compound; symmetry; case; functional; remark; result
monoclinic HfO2; P21/c; Si on Hf's site next to interstitial H, in its lowest form at each charge; hybrid DFT (HSE06); not checked against measurements; "CTL (+1/-1) referenced to the valence band edge, cell volume changed hydrostatically by -1.5% 3.517 eV; CTL (+1/-1) referenced to the valence band edge, cell volume changed hydrostatically by +1.5% 3.433 eV; defect level E(+1/-1) − E_v, (001) biaxial strain of -2% 3.720 eV; defect level E(+1/-1) − E_v, (001) biaxial strain of +2% 3.335 eV; thermodynamic transition level ε(+1/-1) relative to the valence band maximum, uniaxial stress along [100] giving -1% strain 3.553 eV; thermodynamic transition level ε(+1/-1) relative to the valence band maximum, uniaxial stress along [100] giving +1% strain 3.373 eV"
commensurately strained In0.5Ga0.5As on (001) InP; -; "As atom (bonded to 1 Ga at 2.48 Å and 3 In at 2.62 to 2.63 Å; 0.8 Å into the In0.5Ga0.5As from the interface) in a stack"; r²SCAN ΔSCF on HSE06 geometries; "atoms' shifts narrowly missed their lab check; one small model of the interface; the alloy is an ordered stand-in"; core-level shift (CLS) of As 3d from its mean binding energy at interior sites of the In0.5Ga0.5As -0.04 eV
wurtzite AlN with Ca on 25% of the cation sites and Si on 25% of the cation sites; -; stress-free, one quasi-random Al24Ca12Si12N48 cell, single domain; DFT (r2SCAN); not checked against measurements; "stiffness coefficient C11 271 GPa; stiffness coefficient C12 123 GPa; stiffness coefficient C13 102 GPa; stiffness coefficient C33 252 GPa; stiffness coefficient C44 86 GPa"
the gas-phase dissociative ionization e⁻ + C2F5Cl → CF2ClCF2 + F⁺ + 2 e⁻; -; parent molecule: chloropentafluoroethane; B2GP-PLYP-D3(BJ)//ωB97X-D3(BJ); this method's mean absolute error is over its lab check's limit; thermochemical onset at 0 K 22.55 eV